Simulation summary

6H-Ta2Ba4O9 in P6_3/m, Ca_{Ta} defect, site fraction 1/4 by WC => total spin magnetic moment of the cell 3 μB, maximum local spin moment 0.872 μB
AgBa8As5 in I-4, Ag_{As}^{0} defect (site 2 of 2), simulation box of 28 atoms by r²SCAN => total spin magnetic moment of the cell 2 μB, maximum local spin moment 0.162 μB